Simulation summary

Formula  Space group  Theory  Calculated E$_g$ [eV]
Mn$_2$Li$_6$O$_5$F$_3$  No. 9  r2SCAN+U  1.33